DFT results

spin-polarized r2SCAN+rVV10 on geometries relaxed without spin predicts that a shorted capacitor of polar (Pca21) Hf0.5Zr0.5O2 (001) between O-ended RuO2(100) electrodes (8 cation planes thick, ordered alloy, rutile RuO2 strained to fit the film, abrupt single-domain model, polarization counted from cubic fluorite, with 1/2 O added for each outermost cation at its top interface) (remark: not checked against measurements) has an energy difference between the polarities (polarized up minus down) of -0.67 J/m². r2SCAN meta-GGA gives an In atom (neighbours O at 2.01, 2.07, 2.10 and 2.11 Å; nearest metal Zn at 3.02 Å; 4.81 Å from the defect) at an O vacancy holding one H (charge 0; as H on metal; the missing O was bonded to 2 In and 2 Zn; nearest metals Zn at 1.8 Å, Zn at 2.0 Å, Ga at 3.3 Å, In at 3.3 Å and In at 3.4 Å) in underdense amorphous InGaZnO4 of density 5.24 g/cm³ (remark: not checked against measurements; a learned potential made the glass; it may ionize in a larger cell; this method's Ga and In couplings were 30 to 70% too small in two measured radicals; the isotropic part lacks core polarization; this form is never the stable one in HSE06) an isotropic ¹¹⁵In hyperfine coupling of 72.1 MHz, a principal ¹¹⁵In hyperfine value (smallest in size) of 71.4 MHz, a principal ¹¹⁵In hyperfine value (middle in size) of 71.6 MHz and a principal ¹¹⁵In hyperfine value (largest in size) of 73.4 MHz.